Computed values

When a Pd atom occupying a Ru lattice site (Pd_Ru) in CaRu2Ga3 (space group Cmcm) (sublattice concentration 1/8) is calculated with r²SCAN, the lattice constant a is 9.669 Å, the unit cell dimension b is 7.802 Å, the lattice parameter c is 5.748 Å, the ⟨d_NN⟩ (dopant site, 8-fold coordination) is 2.641 Å and the change in average atomic volume is 0.189 %.

When HfZr2NbN4(110) surface (space group P4/mmm) (6.7 Å slab) is calculated with HSE, the workfunction is 2.12 eV.

When Ba4Se3Te (space group I4/mmm) is calculated with GLLB-SC, the computed band-gap energy is 3.72 eV.

We ran r²SCAN on Sc5Ag4Al(110) surface (space group P4/mmm) (9.6 Å slab) and found that its workfunction is 3.71 eV.

We ran HSE on a neutral Cd-on-Te antisite (next to 4 Cd and 2 Mg) in MgCdTe2 (space group C2/m) (48-atom cell) and found that its electronic DOS in a window of about ±0.4 eV centered on the Fermi energy is 0.095 states/eV per atom.

When a neutral Sn-on-Cu antisite defect (Sn_Cu) in CoCuSn2 (space group P-6m2) (32-atom supercell) is calculated with GGA-PBEsol, the electronic DOS in a window of about ±0.4 eV centered on the Fermi energy is 0.707 states/eV per atom.

We ran GGA-PBEsol on Lu substituting for Y in Y4ScSe4 (space group I4/m) (1 in 16) and found that its energy of substitution is 0.41 eV.

We ran MS-B86bl on TiCo2Al3 (space group P4/mmm) and found that its electronic DOS in a window of about ±0.4 eV centered on the Fermi energy is 0.538 states/eV per atom.

We ran BEEF-vdW on a neutral Mo monovacancy (v_Mo) (site 2 of 2) in VMo2TaS8 (space group Pmm2) (24-atom cell, chemical potentials of the pure elements) (remark: doubtful: it includes the strain energy of another functional's geometry) and found that its E_form is 4.59 eV.

We ran r²SCAN+rVV10 on CrNi6Sb (space group P4/mmm) and found that its highest spin moment of any atom is 2.665 Bohr magnetons.

When a neutral N monovacancy (V_N) (site 3 of 3) in InGa6N7 (space group R3) (28-atom cell, chemical potentials of the pure elements) is calculated with GGA-PBEsol, the E_form is 3.75 eV.

We ran r²SCAN on a Ni atom occupying an As lattice site (Ni_As) in enargite Cu3AsS4 (sublattice concentration 1/4) and found that its lattice constant a is 7.345 Å, its unit cell dimension b is 6.355 Å, its lattice parameter c is 6.107 Å, its ⟨d_NN⟩ (dopant site, 4-fold coordination) is 2.164 Å and its change in average atomic volume is -1.534 %.

When a K atom occupying a Sr lattice site (K_Sr) (site 2 of 2) in ordered SrHf0.75Zr0.25O3 (space group P-1) (sublattice concentration 1/8) is calculated with r²SCAN+D3(BJ)-ATM, the total spin moment m_s of the cell is 1 Bohr magnetons and the highest spin moment of any atom is 0.079 Bohr magnetons.

When Dy2IrRu3Si4 (space group C222) is calculated with PET-OMat-S (machine-learned potential), the G_H is 86.56 GPa, the VRH Young's modulus is 220.1 GPa, the Γ-point frequency of the computational cell's topmost phonon branch is 415.3 cm⁻¹, the ν_H is 0.272, the longitudinal sound speed in the polycrystalline material is 5.447 km/s and the shear sound speed (polycrystalline) is 3.051 km/s.

We ran r²SCAN on Ni3Pd3C2 (space group C2) and found that its electronic DOS in a window of about ±0.4 eV centered on the Fermi energy is 0.481 states/eV per atom and its formation energy referenced to the R-3c phases of Ni3C and Pd3C is 48.27 meV/atom.

We ran r²SCAN on a neutral Ge-on-Te antisite defect (Ge_Te) (site 1 of 5) in ordered GeS0.375Te0.625 (space group Pm) (32-atom cell, chemical potentials of the pure elements) (remark: doubtful: it includes the strain energy of another functional's geometry) and found that its E_form is 1.23 eV.